DFT results

Crystal	Space group	Functional	Plasma frequency [eV]	Rms Fermi velocity [×10⁵ m/s]	Resistivity times mean free path [×10⁻¹⁶ Ω m²]	Lowest plasma frequency [eV]	Highest plasma frequency [eV]	Resistivity times mean free path along best axis [×10⁻¹⁶ Ω m²]
Ti2VSbN	Cmcm	r2SCAN	1.92	1.95	28.0	1.50	2.19	21.8
strontium calcium lanthanum selenide (SrCa2LaSe4)	P2/m	r2SCAN+rVV10	3.13	6.21	31.3	2.91	3.33	28.4